First-principles data

| Formula | Space group | Case | Method | Result |
|---|---|---|---|---|
| ZrMnSr2O6 | Fm-3m | (311) slab, O (out of SrO3) termination above Mn, SrO3 and Zr, from the bulk band edges | HSE06 | electron affinity χ 3.45 eV |
| AlCd2AgS4 | I-42m | (101) slab, a half layer of Ag termination above S | r2SCAN | position of filled surface states above the valence band edge 0.16 eV; directionally averaged tensile surface stress -0.2 N/m |
| Ti2Ba3O7 | Fmm2 | (110) slab, a half layer of O termination above BaO, a half layer of O and Ti, from the bulk band edges | HSE06 | valence band maximum below the vacuum level 6.18 eV |
| ScSBr | Pmmn | - | r2SCAN+rVV10 | average volume per atom 25.3 Å³/atom |